We ran SOGGA on substitutional tungsten on the molybdenum site (W_Mo) in MoTaSi2C4 [P3m1] (1 of 4 replaced) and found that its substitution energy is 0.02 eV.